1. cerium-doped ZrO<sub>2</sub> in the polar Pca2_1 phase, Ce on 18.8% of cation sites, stress-free, one quasi-random Zr26Ce6O64 cell, single domain, axis 1 the long one and 3 along the polarization as counted from fluorite: HSE (remark: not checked against measurements) piezoelectric coefficient d<sub>33</sub> -1.2 pm/V, piezoelectric coefficient d<sub>31</sub> -3.3 pm/V, piezoelectric coefficient d<sub>32</sub> -2.4 pm/V, piezoelectric coefficient d<sub>15</sub> -3.2 pm/V, piezoelectric coefficient d<sub>24</sub> 8.9 pm/V, d<sub>33</sub>,f of a substrate-clamped film along the c axis -2.96 pm/V
2. Ru(acac)(CO)2 adsorbed on Ru(0001) precovered with 15.7 Si per nm², 1.59 nm² cell, acac: acetylacetonate: r2SCAN+rVV10//rev-vdW-DF2 (remark: the same calculation in rev-vdW-DF2 missed its lab check on clean surfaces; the search may have missed a lower arrangement of the layer) E<sub>f</sub> (vs. Ru(s), CH<sub>4</sub>(g), H<sub>2</sub>O(g), H<sub>2</sub>(g)) 7.05 eV
3. NH<sub>2</sub>/H-terminated AlN(10-10) (one NH<sub>2</sub> per surface Al, one H per surface N), reaction N-AlEt2* + H → N-AlEt(CH2CH2)* + H2 (hydrogen abstraction by a radical; following N-H* + AlEt3 → N-AlEt2* + C2H6; the grafted Al is bonded to one N and one NH2 of the surface), 0.93 nm² cell: r2SCAN+rVV10 (remark: charges from the smooth valence density) AIM charge of the reacting C atom in the transition structure -0.06 e
4. Sn-for-Se substitution in a freestanding monolayer of InSe: HSE (remark: a lower bound, as the guest's own compounds aren't counted; not checked against measurements) formation energy E<sub>f</sub> of the neutral defect in the In-rich limit, relative to alpha-Sn 1.47 eV, formation energy E<sub>f</sub> of the neutral defect in the Se-rich limit, relative to alpha-Sn 2.76 eV